First-principles data

Within r2SCAN+rVV10, LaCdAsO in P4/nmm is found to have a mass per unit volume of 6.95 g/cm³, an energy above the convex hull of competing phases of -96 meV per atom and a cohesive energy per atom of 4.91 eV/atom.
Within r2SCAN, lanthanum aluminum oxide (La$_2$AlO$_4$) in P2$_1$/c is found to have a mass per unit volume of 5.30 g/cm³.
Within r2SCAN, CaY2H6 in Immm is found to have a mass per unit volume of 3.41 g/cm³, an energy above the convex hull of competing phases of 18 meV per atom, a cohesive energy per atom of 3.44 eV/atom and a density of states at the Fermi level of 0.21 per eV per atom.
PS$_3$ in C2 was studied in r2SCAN+rVV10, where its mass per unit volume equals 2.19 g/cm³, its energy above the convex hull of competing phases equals 57 meV per atom and its cohesive energy per atom equals 3.33 eV/atom.
Mn$_2$Ni$_2$SbAs in F$\bar{4}$3m was studied in r2SCAN, where its mass per unit volume equals 7.38 g/cm³, its energy above the convex hull of competing phases equals 18 meV per atom, its cohesive energy per atom equals 3.91 eV/atom and its density of states at the Fermi level equals 0.31 per eV per atom.
Within r2SCAN+rVV10, MgZnNiPtS$_4$ in P$\bar{1}$ is found to have a mass per unit volume of 5.35 g/cm³, an energy above the convex hull of competing phases of 86 meV per atom and a cohesive energy per atom of 4.19 eV/atom.
SrY2ZnO5 in Pna21 was studied in r2SCAN, where its mass per unit volume equals 5.65 g/cm³, its energy above the convex hull of competing phases equals 34 meV per atom and its cohesive energy per atom equals 6.01 eV/atom.
Within r2SCAN+rVV10, lanthanum bismuth tin sulfide (LaBiSnS$_5$) in Pmc2$_1$ is found to have a mass per unit volume of 5.78 g/cm³, an energy above the convex hull of competing phases of 32 meV per atom and a cohesive energy per atom of 4.32 eV/atom.
Au4Bi2S in C2/m was studied in r2SCAN+rVV10, where its mass per unit volume equals 12.94 g/cm³, its energy above the convex hull of competing phases equals 49 meV per atom, its cohesive energy per atom equals 3.41 eV/atom and its density of states at the Fermi level equals 0.27 per eV per atom.
gallium tantalum oxide (GaTaO$_4$) in I4$_1$/a was studied in PBEsol, where its mass per unit volume equals 8.77 g/cm³ and its energy above the convex hull of competing phases equals 12 meV per atom.
BiSb$_2$S$_5$ in C2 was studied in r2SCAN+rVV10, where its mass per unit volume equals 5.06 g/cm³, its energy above the convex hull of competing phases equals 15 meV per atom and its cohesive energy per atom equals 3.27 eV/atom.
Within r2SCAN+U, Sb$_2$O$_5$ in C2/c is found to have a mass per unit volume of 6.65 g/cm³. In experiments on it, the density is 6.7 g/cm³.
zinc gold fluoride (ZnAuF$_3$) in Pmmm was studied in r2SCAN, where its mass per unit volume equals 6.56 g/cm³, its energy above the convex hull of competing phases equals 146 meV per atom and its cohesive energy per atom equals 3.24 eV/atom.
manganese tantalum niobium sulfide (MnTa$_{19}$Nb$_4$S$_{16}$) in Pm was studied in LDA, where its mass per unit volume equals 10.54 g/cm³, its energy above the convex hull of competing phases equals 67 meV per atom and its density of states at the Fermi level equals 0.31 per eV per atom.
magnesium nickel iron oxide (Mg$_3$Ni$_3$Fe$_2$O$_9$) in P31m was studied in r2SCAN+U, where its mass per unit volume equals 5.07 g/cm³ and its energy above the convex hull of competing phases equals 60 meV per atom.
manganese titanium telluride (MnTiTe$_2$) in P2$_1$/c was studied in HSE06+D3, where its mass per unit volume equals 6.07 g/cm³.
Within r2SCAN, Cs$_4$Sb$_2$IBr$_2$Cl$_9$ in I$\bar{4}$m2 is found to have a mass per unit volume of 3.69 g/cm³, an energy above the convex hull of competing phases of 12 meV per atom and a cohesive energy per atom of 2.82 eV/atom.
Within r2SCAN, titanium tantalum nitride (Ti$_5$Ta$_5$N$_8$) in P6$_3$/mmc is found to have a mass per unit volume of 10.63 g/cm³, an energy above the convex hull of competing phases of 43 meV per atom, a cohesive energy per atom of 7.17 eV/atom and a density of states at the Fermi level of 0.46 per eV per atom.
Tc$_4$CN in P$\bar{6}$m2 was studied in r2SCAN, where its mass per unit volume equals 10.32 g/cm³, its energy above the convex hull of competing phases equals -4 meV per atom, its cohesive energy per atom equals 6.40 eV/atom and its density of states at the Fermi level equals 0.31 per eV per atom.
Within r2SCAN, Nb4VTe4 in P2/m is found to have a mass per unit volume of 7.27 g/cm³, an energy above the convex hull of competing phases of 38 meV per atom, a cohesive energy per atom of 4.85 eV/atom and a density of states at the Fermi level of 0.11 per eV per atom.
Within r2SCAN, CuCrO(AsO4) in C2/c is found to have a mass per unit volume of 5.03 g/cm³ and a cohesive energy per atom of 4.57 eV/atom.
niobium molybdenum telluride (Nb$_2$MoTe$_4$) in P4/m was studied in r2SCAN+rVV10, where its mass per unit volume equals 5.85 g/cm³, its energy above the convex hull of competing phases equals 136 meV per atom, its cohesive energy per atom equals 4.56 eV/atom and its density of states at the Fermi level equals 0.38 per eV per atom.
PoTeSe in P$\bar{3}$m1 was studied in rev-vdW-DF2, where its mass per unit volume equals 7.23 g/cm³ and its energy above the convex hull of competing phases equals 7 meV per atom.
Mg3Co2Ru in P-3m1 (no spin) was studied in r2SCAN, where its mass per unit volume equals 5.71 g/cm³, its cohesive energy per atom equals 3.11 eV/atom and its density of states at the Fermi level equals 1.413 per eV per atom.